First-principles data

Within DFT (PBEsol), a 2-atom Sn cluster on the bare, p(2×2)-reconstructed Si(100) surface with buckled dimers (best structure from the search, no reaction with the substrate) (remark: the same calculation in r2SCAN+rVV10 missed its lab check; may include a change of the surface itself) is found to have an Eb/n relative to isolated adatoms (positive = attractive) of 0.22 eV and a reaction energy for cluster(N) → cluster(N−1) + isolated adatom, all adsorbed of 0.44 eV. Within RPBE, 4-atom Ir cluster on the Cu(111) surface (best structure from the search, no reaction with the substrate) (remark: the same calculation in r2SCAN+rVV10 missed its lab check; a larger cell may hold a lower, longer shape) is found to have an Eb/n relative to isolated adatoms (positive = attractive) of 1.28 eV, a reaction energy for cluster(N) → cluster(N−1) + isolated adatom, all adsorbed of 2.10 eV, an excess energy per atom relative to the bulk metal of 1.66 eV, a binding energy per atom relative to free atoms (positive = bound) of 4.87 eV and an energy to split into supported clusters of 2 and 2 atoms of 2.37 eV. Within RPBE, a 6-atom Co cluster on bare TiN(100) (lowest form found, unreacted with the surface) (remark: the same calculation in r2SCAN+rVV10 missed its lab check) is found to have an Eb/n relative to isolated adatoms (positive = attractive) of 1.24 eV, a reaction energy for cluster(N) → cluster(N−1) + isolated adatom, all adsorbed of 1.40 eV, an excess energy per atom relative to the bulk metal of 1.26 eV, a binding energy per atom relative to free atoms (positive = bound) of 3.09 eV, an energy to split into supported clusters of 4 and 2 atoms of 2.22 eV and an energy to split into supported clusters of 3 and 3 atoms of 2.76 eV. Within DFT (PBEsol), Ti_2 on bare β-Mo2N-type tetragonal W2N(001) (best structure from the search, no reaction with the substrate) (remark: the same calculation in r2SCAN+rVV10 missed its lab check; rests on an intact structure that is metastable against reacting with the surface; the surface is metastable, as it has a lower form) is found to have an Eb/n relative to isolated adatoms (positive = attractive) of 0.17 eV, a reaction energy for cluster(N) → cluster(N−1) + isolated adatom, all adsorbed of 0.34 eV, an excess energy per atom relative to the bulk metal of 0.17 eV and a binding energy per atom relative to free atoms (positive = bound) of 5.65 eV. Mo_3 cluster adsorbed on a freestanding MoS2 monolayer with a top-side S vacancy concentration of 1/16 (best structure from the search, no reaction with the substrate) was studied in rev-vdW-DF2 (remark: the same calculation in r2SCAN+rVV10 missed its lab check; each separated part has a vacancy of its own; rests on an intact structure that is metastable against reacting with the surface; the flat form isn't level), where its Eb/n relative to isolated adatoms (positive = attractive) equals 0.08 eV and its reaction energy for cluster(N) → cluster(N−1) + isolated adatom, all adsorbed equals -0.17 eV. 2-atom Ru cluster on the Ag(111) surface (best structure from the search, no reaction with the substrate) was studied in r2SCAN+rVV10 (remark: this method missed its lab check), where its Eb/n relative to isolated adatoms (positive = attractive) equals 0.86 eV, its reaction energy for cluster(N) → cluster(N−1) + isolated adatom, all adsorbed equals 1.73 eV, its excess energy per atom relative to the bulk metal equals 3.13 eV and its binding energy per atom relative to free atoms (positive = bound) equals 3.54 eV. Within r2SCAN+rVV10, a 2-atom Cu cluster on monolayer 1T-HfS2 (lowest form found, unreacted with the surface) (remark: this method missed its lab check) is found to have an Eb/n relative to isolated adatoms (positive = attractive) of -0.33 eV, a reaction energy for cluster(N) → cluster(N−1) + isolated adatom, all adsorbed of -0.67 eV, an excess energy per atom relative to the bulk metal of 1.55 eV and a binding energy per atom relative to free atoms (positive = bound) of 2.59 eV. Within HSE06+D3(BJ)//r2SCAN+rVV10, a 6-atom Ag cluster on bare β-Si3N4(0001) (lowest form found, unreacted with the surface) (remark: the same calculation in r2SCAN+rVV10 missed its lab check; the surface is metastable, as it has a lower form; the flat form isn't level) is found to have an Eb/n relative to isolated adatoms (positive = attractive) of 0.28 eV, a binding energy per atom relative to free atoms (positive = bound) of 2.57 eV and an energy to split into supported clusters of 4 and 2 atoms of 0.61 eV. a 5-atom Sn cluster on bare cubic TaN(100), distorted (lowest form found, unreacted with the surface) was studied in r2SCAN+rVV10 (remark: this method missed its lab check; the slab's magnetism may be an artefact; a soft, vacancy-free slab, unlike the real crystal), where its Eb/n relative to isolated adatoms (positive = attractive) equals 0.02 eV, its reaction energy for cluster(N) → cluster(N−1) + isolated adatom, all adsorbed equals 0.36 eV, its binding energy per atom relative to free atoms (positive = bound) equals 3.57 eV and its energy to split into supported clusters of 3 and 2 atoms equals 0.41 eV. Ni_5 cluster on monolayer WS2 (best structure from the search, no reaction with the substrate) was studied in DFT (PBEsol) (remark: the same calculation in r2SCAN+rVV10 missed its lab check), where its Eb/n relative to isolated adatoms (positive = attractive) equals 0.16 eV, its reaction energy for cluster(N) → cluster(N−1) + isolated adatom, all adsorbed equals 0.27 eV, its excess energy per atom relative to the bulk metal equals 1.50 eV, its binding energy per atom relative to free atoms (positive = bound) equals 3.96 eV and its energy to split into supported clusters of 3 and 2 atoms equals 0.35 eV. a cluster of 2 molybdenum atoms on the (101) face of α-cristobalite SiO2 bearing 4.9 silicon-bound CH3 groups per square nanometer (best structure from the search, no reaction with the substrate) was studied in r2SCAN+rVV10 (remark: this method missed its lab check; rests on an intact structure that is metastable against reacting with the surface), where its Eb/n relative to isolated adatoms (positive = attractive) equals 1.29 eV, its reaction energy for cluster(N) → cluster(N−1) + isolated adatom, all adsorbed equals 2.59 eV, its excess energy per atom relative to the bulk metal equals 4.45 eV and its binding energy per atom relative to free atoms (positive = bound) equals 1.54 eV. 4-atom Ru cluster on the Ir(111) surface (best structure from the search, no reaction with the substrate) was studied in r2SCAN+rVV10 (remark: this method missed its lab check), where its Eb/n relative to isolated adatoms (positive = attractive) equals 0.50 eV, its reaction energy for cluster(N) → cluster(N−1) + isolated adatom, all adsorbed equals 0.74 eV, its excess energy per atom relative to the bulk metal equals 1.22 eV, its binding energy per atom relative to free atoms (positive = bound) equals 5.45 eV and its energy to split into supported clusters of 2 and 2 atoms equals 1.37 eV. Ti_2 on clean InP(110) (lowest-energy configuration found, surface reaction allowed) was studied in DFT (PBEsol) (remark: the same calculation in r2SCAN+rVV10 missed its lab check; an atom lies within the surface; it reacts with the surface, and a lower structure may well be missing), where its Eb/n relative to isolated adatoms (positive = attractive) equals 0.46 eV, its excess energy per atom relative to the bulk metal equals 0.41 eV and its binding energy per atom relative to free atoms (positive = bound) equals 5.41 eV. Within r2SCAN+rVV10, Rh_4 cluster on monolayer MoTe2 (best structure from the search, no reaction with the substrate) (remark: this method missed its lab check) is found to have an Eb/n relative to isolated adatoms (positive = attractive) of 0.63 eV, an excess energy per atom relative to the bulk metal of 2.09 eV, a binding energy per atom relative to free atoms (positive = bound) of 3.70 eV and an energy to split into supported clusters of 2 and 2 atoms of -0.41 eV. Mo4 cluster on Mo(110) (best structure from the search, no reaction with the substrate) was studied in DFT (PBEsol) (remark: the same calculation in r2SCAN+rVV10 missed its lab check), where its Eb/n relative to isolated adatoms (positive = attractive) equals 0.46 eV, its reaction energy for cluster(N) → cluster(N−1) + isolated adatom, all adsorbed equals 0.90 eV, its excess energy per atom relative to the bulk metal equals 0.73 eV, its binding energy per atom relative to free atoms (positive = bound) equals 6.39 eV and its energy to split into supported clusters of 2 and 2 atoms equals 0.91 eV. Within HSE06+D3(BJ)//r2SCAN+rVV10, a 6-atom Pt cluster on hydroxylated α-Al2O3(0001), with 15.3 bridging OH per nm² (best structure from the search, no reaction with the substrate) (remark: the same calculation in r2SCAN+rVV10 missed its lab check; the program warned about an electronic state) is found to have an Eb/n relative to isolated adatoms (positive = attractive) of 1.64 eV, a binding energy per atom relative to free atoms (positive = bound) of 3.43 eV and an energy to split into supported clusters of 4 and 2 atoms of 2.95 eV. Within RPBE, 5-atom Au cluster on the Al(111) surface (best structure from the search, no reaction with the substrate) (remark: the same calculation in r2SCAN+rVV10 missed its lab check; a larger cell may hold a lower, longer shape) is found to have an Eb/n relative to isolated adatoms (positive = attractive) of 0.01 eV, a reaction energy for cluster(N) → cluster(N−1) + isolated adatom, all adsorbed of 0.01 eV, an excess energy per atom relative to the bulk metal of -0.43 eV, a binding energy per atom relative to free atoms (positive = bound) of 2.89 eV and an energy to split into supported clusters of 3 and 2 atoms of -0.08 eV. Within RPBE, Ta_6 on clean β-Mo2N(001) (best structure from the search, no reaction with the substrate) (remark: the same calculation in r2SCAN+rVV10 missed its lab check; a larger cell may hold a lower, longer shape; rests on an intact structure that is metastable against reacting with the surface) is found to have an Eb/n relative to isolated adatoms (positive = attractive) of 0.91 eV, a reaction energy for cluster(N) → cluster(N−1) + isolated adatom, all adsorbed of 1.18 eV, an excess energy per atom relative to the bulk metal of 1.17 eV, a binding energy per atom relative to free atoms (positive = bound) of 6.31 eV, an energy to split into supported clusters of 4 and 2 atoms of 1.71 eV and an energy to split into supported clusters of 3 and 3 atoms of 2.32 eV. 6-atom Ag cluster on the Ta(110) surface (best structure from the search, no reaction with the substrate) was studied in r2SCAN+rVV10 (remark: this method missed its lab check), where its Eb/n relative to isolated adatoms (positive = attractive) equals 0.01 eV, its reaction energy for cluster(N) → cluster(N−1) + isolated adatom, all adsorbed equals -0.07 eV, its excess energy per atom relative to the bulk metal equals -0.30 eV, its binding energy per atom relative to free atoms (positive = bound) equals 3.47 eV, its energy to split into supported clusters of 4 and 2 atoms equals -0.03 eV and its energy to split into supported clusters of 3 and 3 atoms equals -0.02 eV. Within RPBE, a 2-atom Sb cluster on bare NiSi(010), in the setting Pnma, whose b is the shortest axis (lowest-energy configuration found, surface reaction allowed) (remark: the same calculation in r2SCAN+rVV10 missed its lab check; may include a change of the surface itself; it reacts with the surface, and a lower structure may well be missing; the thin slab distorts; the surface is metastable, as it has a lower form) is found to have an Eb/n relative to isolated adatoms (positive = attractive) of 0.05 eV and a binding energy per atom relative to free atoms (positive = bound) of 3.19 eV. Cu_6 on clean TiC(100) (best structure from the search, no reaction with the substrate) was studied in DFT (PBEsol) (remark: the same calculation in r2SCAN+rVV10 missed its lab check), where its Eb/n relative to isolated adatoms (positive = attractive) equals 0.82 eV, its reaction energy for cluster(N) → cluster(N−1) + isolated adatom, all adsorbed equals 1.22 eV, its excess energy per atom relative to the bulk metal equals 0.63 eV, its binding energy per atom relative to free atoms (positive = bound) equals 3.45 eV, its energy to split into supported clusters of 4 and 2 atoms equals 1.19 eV and its energy to split into supported clusters of 3 and 3 atoms equals 1.26 eV. Within HSE06+D3(BJ)//r2SCAN+rVV10, Au_2 on bare wz-ZnO(10-10) (best structure from the search, no reaction with the substrate) (remark: the same calculation in r2SCAN+rVV10 missed its lab check) is found to have an Eb/n relative to isolated adatoms (positive = attractive) of 0.91 eV, a reaction energy for cluster(N) → cluster(N−1) + isolated adatom, all adsorbed of 1.82 eV and a binding energy per atom relative to free atoms (positive = bound) of 2.33 eV. Within r2SCAN+rVV10, a 5-atom Au cluster on bare Ge(100), with buckled dimers (p(2×2)) (lowest form found, unreacted with the surface) (remark: this method missed its lab check; may include a change of the surface itself; rests on an intact structure that is metastable against reacting with the surface) is found to have an Eb/n relative to isolated adatoms (positive = attractive) of 0.28 eV, a reaction energy for cluster(N) → cluster(N−1) + isolated adatom, all adsorbed of 0.55 eV, an excess energy per atom relative to the bulk metal of 0.41 eV, a binding energy per atom relative to free atoms (positive = bound) of 3.41 eV and an energy to split into supported clusters of 3 and 2 atoms of 0.72 eV. a cluster of 6 Mo atoms on the clean rutile TiO2(110) surface (best structure from the search, no reaction with the substrate) was studied in HSE06+D3(BJ)//r2SCAN+rVV10 (remark: the same calculation in r2SCAN+rVV10 missed its lab check; the program warned about an electronic state; depends on the slab's thickness), where its Eb/n relative to isolated adatoms (positive = attractive) equals 1.55 eV, its binding energy per atom relative to free atoms (positive = bound) equals 3.79 eV and its energy to split into supported clusters of 4 and 2 atoms equals 2.30 eV.